Computed values

Q: What does PBEsol give for a neutral gallium vacancy (VGa) (8-fold site) in Sc₅PdGa₄ [P4/mmm, tetragonal] (40-atom host supercell, chemical potentials taken from the elemental phases)?
A: The formation energy is 1.41 eV.

Task: estimate the r²SCAN+SOC result for a neutral barium vacancy (VBa) in BaPt₂P₂ [I4/mmm, tetragonal] (25-atom host supercell, chemical potentials taken from the elemental phases).
Answer: formation energy 4.08 eV

Task: estimate the SevenNet-0 (machine-learned potential) result for a neutral hafnium vacancy (VHf) in HfTiGe [P4/nmm, tetragonal] (24-atom host supercell, chemical potentials taken from the elemental phases).
Answer: formation energy 2.81 eV

Q: What does HSE06 give for a neutral tin-on-calcium antisite (SnCa) in Ca₂MgPt₄Sn₃ [P4̄m2, tetragonal] (30-atom host supercell, chemical potentials taken from the elemental phases) (remark: doubtful: it includes the strain energy of another functional's geometry)?
A: The formation energy is 2.45 eV.

Task: estimate the rVV10 result for a neutral B-on-Ga antisite in GaB2NAs2 [P3m1] (54-atom cell, from the pure elements) (remark: doubtful: it includes the strain energy of another functional's geometry).
Answer: formation energy 1.20 eV

Task: estimate the r2SCAN result for a neutral sulfur vacancy (VS) in a sheet of NiTeS (36-atom host supercell, chemical potentials taken from the elemental phases).
Answer: formation energy 0.27 eV

Task: estimate the HSE06 result for a neutral N interstitial in HfTa3Nb2N6 [P3m1] (48-atom cell, from the pure elements) (remark: doubtful: it includes the strain energy of another functional's geometry).
Answer: formation energy 4.46 eV

Task: estimate the SevenNet-0 (machine-learned potential) result for a neutral boron vacancy (VB) in YB₂C₂ [P4/mbm, tetragonal] (40-atom host supercell, chemical potentials taken from the elemental phases).
Answer: formation energy 1.91 eV

Q: What does LDA give for a neutral native iodine interstitial (Iᵢ) in CaTlTeI [R3m, rhombohedral] (28-atom host supercell, chemical potentials taken from the elemental phases) (remark: doubtful: it includes the strain energy of another functional's geometry)?
A: The formation energy is 0.13 eV.

Task: estimate the r2SCAN result for a neutral native yttrium interstitial (Yᵢ) in Y₃InN₂ [P6₃/mmc, hexagonal] (36-atom host supercell, chemical potentials taken from the elemental phases).
Answer: formation energy 1.35 eV

Task: estimate the PET-OMat-S (machine-learned potential) result for a neutral nitrogen vacancy (VN) (site 2 of 2) in YHf₅N₆ [C2/m, monoclinic] (36-atom host supercell, chemical potentials taken from the elemental phases).
Answer: formation energy 3.61 eV

Task: estimate the PET-OMat-S (machine-learned potential) result for a neutral native potassium interstitial (Kᵢ) in KAlS₂ [C2, monoclinic] (32-atom host supercell, chemical potentials taken from the elemental phases).
Answer: formation energy -0.86 eV

Q: What does HSE06 give for a neutral magnesium vacancy (VMg) in MgIr₃ [I4/mmm, tetragonal] (32-atom supercell, Ir-rich conditions) (remark: doubtful: it includes the strain energy of another functional's geometry)?
A: The formation energy is 2.43 eV.

Task: estimate the HSE06 result for a neutral titanium vacancy (VTi) in TiPdNiAl [F4̄3m, cubic] (32-atom host supercell, chemical potentials taken from the elemental phases) (remark: doubtful: it includes the strain energy of another functional's geometry).
Answer: formation energy 1.39 eV

Task: estimate the PBEsol result for a neutral arsenic vacancy (VAs) (site 3 of 4) in In₅Ga₃As₄Sb₄ [P1, triclinic] (32-atom host supercell, chemical potentials taken from the elemental phases).
Answer: formation energy 1.69 eV

Task: estimate the PBEsol result for a neutral native bismuth interstitial (Biᵢ) in NiBi₂O₆ [Pnnm, orthorhombic] (36-atom host supercell, chemical potentials taken from the elemental phases).
Answer: formation energy -2.11 eV

Task: estimate the PBEsol result for a neutral gold-on-tantalum antisite (AuTa) in TaAu₄ [C2/m, monoclinic] (30-atom supercell, Au-rich conditions).
Answer: formation energy -0.49 eV

Q: What does rVV10 give for a neutral scandium vacancy (VSc) in MgSc₂Br₆ [C2/m, monoclinic] (27-atom host supercell, chemical potentials taken from the elemental phases)?
A: The formation energy is 0.32 eV.

Q: What does r²SCAN+SOC give for a neutral Ba vacancy in BaGa2Ge2 [Cmcm] (30-atom cell, from the pure elements) (remark: doubtful: it includes the strain energy of another functional's geometry)?
A: The formation energy is 3.05 eV.

Q: What does r2SCAN give for a neutral tungsten-on-molybdenum antisite (WMo) in TaNb₂W₄Mo [Pmmm, orthorhombic] (32-atom host supercell, chemical potentials taken from the elemental phases)?
A: The formation energy is 0.12 eV.

Q: What does HSE06 give for a neutral Zn-on-Mg antisite (site 2 of 3) in Mg3HgZn4Te8 [P3m1] (48-atom cell, from the pure elements) (remark: doubtful: it includes the strain energy of another functional's geometry)?
A: The formation energy is 0.81 eV.

Task: estimate the OFR2 result for a neutral Y vacancy (next to 1 Ga and 7 Zn) in Y4Zn3Ga [R-3m] (32-atom cell, from the pure elements) (remark: doubtful: it includes the strain energy of another functional's geometry).
Answer: formation energy 2.42 eV

Task: estimate the optB88-vdW result for a neutral sulfur vacancy (VS) (site 3 of 4) in Hf₂SnS₄Se₂ [P3m1, trigonal] (36-atom host supercell, chemical potentials taken from the elemental phases) (remark: doubtful: it includes the strain energy of another functional's geometry).
Answer: formation energy 1.41 eV

Q: What does r²SCAN+D3(BJ) give for a neutral antimony vacancy (VSb) (site 3 of 6) in Sb₆Se₂Te₇ [Cm, monoclinic] (45-atom host supercell, chemical potentials taken from the elemental phases)?
A: The formation energy is 1.38 eV.